Simulation summary

| Compound | Symmetry | System | Method | Remark | γ_surf [J m⁻²] |
|---|---|---|---|---|---|
| TlYSe2 | R-3m | (0001) surface | r2SCAN+rVV10 | - | 0.33 |
| CuAl2-type NiTa2 (103) | I4/mcm, #140 | NM calculation | DFT-r2SCAN | - | 3.03 |
| Cu2SiSe3 (010) | Cc, #9 | - | r2SCAN+D4 | - | 0.51 |
| Co3InSn2 | P6/mmm | (20-21) surface | r2SCAN+rVV10 | - | 1.53 |
| pyrochlore V2Er2O7 (111) | - | - | DFT-r2SCAN | - | 0.98 |
| Co8TaTi3 (01-15) | R3m, #160 | - | DFT-r2SCAN | - | 2.63 |
| Nb4ZrSr2O9 (100) | P4/mmm, #123 | - | DFT-r2SCAN | - | 1.34 |
| La4O (100) | Pm-3m, #221 | - | r2SCAN+rVV10 | - | 0.82 |
| Mg2HgTe3 | Cc | (33-1) surface | DFT-r2SCAN | - | 0.30 |
| stannite SnCoCu2S4 (112) | - | - | DFT-r2SCAN | may be polar | 0.56 |
| SnCdTb (10-14) | P6_3/mmc, #194 | - | DFT-r2SCAN | - | 0.96 |
| Cu3KTe2 (001) | C2/m, #12 | - | r2SCAN+rVV10 | - | 0.37 |